First-principles data

At the r²SCAN level, In6PN4Sb (space group P3m1) shows a N(E) within ~0.4 eV of E_F of 0.138 states/eV per atom.

At the GGA-PBEsol level, Nb2VIr (space group No. 40) shows a N(E) within ~0.4 eV of E_F of 0.844 states/eV per atom, a polycrystalline shear modulus in the Voigt-Reuss-Hill approximation of 110.2 GPa, an isotropic Young's modulus in the Voigt–Reuss–Hill (VRH) scheme of 287.0 GPa, a highest Γ-point phonon frequency of the simulation cell of 316.3 cm-1, a ΔH_mix relative to Nb3Ir (Pm-3n) and V3Ir (Pm-3n) of 46.25 meV per atom and a VRH Poisson's ratio of 0.302.

At the DFT-LDA level, Mg3Cu3S4Te2 (space group No. 156) (P = 4 GPa) shows a N(E) within ~0.4 eV of E_F of 0.531 states/eV per atom.

At the DFT-LDA level, Sc4CuRuAg4 (space group No. 65) shows a N(E) within ~0.4 eV of E_F of 0.566 states/eV per atom.

At the GGA-PBEsol level, CaIr2Ge2 (space group No. 69) shows a N(E) within ~0.4 eV of E_F of 0.304 states/eV per atom and a highest Γ-point phonon frequency of the simulation cell of 283.5 cm-1.

At the WC level, Pd4Al3In5 (space group P-43m) shows a N(E) within ~0.4 eV of E_F of 0.397 states/eV per atom.

At the DFT-LDA level, Sb2AsP9 (space group No. 1) shows a N(E) within ~0.4 eV of E_F of 0.220 states/eV per atom.

At the HISS level, Co2Si (space group No. 225) shows a N(E) within ~0.4 eV of E_F of 0.512 states/eV per atom.

According to LDA (VWN), TiPdSi (space group No. 187) has a N(E) within ~0.4 eV of E_F of 0.634 states/eV per atom.

According to rVV10, ZrTiMo2S8 (space group No. 8) has a N(E) within ~0.4 eV of E_F of 0.622 states/eV per atom, a polycrystalline shear modulus in the Voigt-Reuss-Hill approximation of 24.95 GPa, an isotropic Young's modulus in the Voigt–Reuss–Hill (VRH) scheme of 64.32 GPa, a highest Γ-point phonon frequency of the simulation cell of 371.9 cm-1, a ΔH_mix relative to TiMoS4 (Pm) and ZrMoS4 (Pm) of 5.584 meV per atom and a VRH Poisson's ratio of 0.289.

At the SCAN level, SnGeC (space group F222) shows a N(E) within ~0.4 eV of E_F of 0.339 states/eV per atom.

According to r²SCAN, La3P2 (space group No. 12) has a N(E) within ~0.4 eV of E_F of 0.754 states/eV per atom.

According to WC, TaNb3BC3 (space group Cm) has a N(E) within ~0.4 eV of E_F of 0.353 states/eV per atom.

According to DFT-LDA, K2N2Cl (space group C2/m) has a N(E) within ~0.4 eV of E_F of 0.490 states/eV per atom.

At the AM05 level, TaIrNiAl (space group No. 160) shows a N(E) within ~0.4 eV of E_F of 0.694 states/eV per atom.

According to optB86b-vdW, RuPt3Cu2Al6 (space group No. 107) has a N(E) within ~0.4 eV of E_F of 0.333 states/eV per atom.

At the HSE level, Ba8Sb3P (space group No. 38) (remark: doubtful) shows a N(E) within ~0.4 eV of E_F of 0.404 states/eV per atom.

At the GGA-PBEsol level, LaLuSeS (space group No. 8) shows a N(E) within ~0.4 eV of E_F of 0.450 states/eV per atom and a highest Γ-point phonon frequency of the simulation cell of 293.7 cm-1.

According to OFR2, θ-TaN has a N(E) within ~0.4 eV of E_F of 0.050 states/eV per atom.

According to HSE, YTa3Al8 (space group No. 160) has a N(E) within ~0.4 eV of E_F of 0.388 states/eV per atom.

According to r2SCAN+SOC, LaAg2Si2 (space group Fmmm) has a N(E) within ~0.4 eV of E_F of 0.242 states/eV per atom.

At the MS-B86bl level, Au2P2Se3S (space group Cm) shows a N(E) within ~0.4 eV of E_F of 0.136 states/eV per atom.

According to GGA-PBEsol, Lu5ScBi3Te3 (space group Cm) has a N(E) within ~0.4 eV of E_F of 0.446 states/eV per atom, a highest Γ-point phonon frequency of the simulation cell of 180.9 cm-1 and a ΔH_mix relative to Sc2BiTe (R-3m) and Lu2BiTe (R-3m) of 0.205 meV per atom.

According to HISS, Ti2Ni3Pd3 (space group No. 21) has a N(E) within ~0.4 eV of E_F of 0.347 states/eV per atom and a highest Γ-point phonon frequency of the simulation cell of 261.5 cm-1.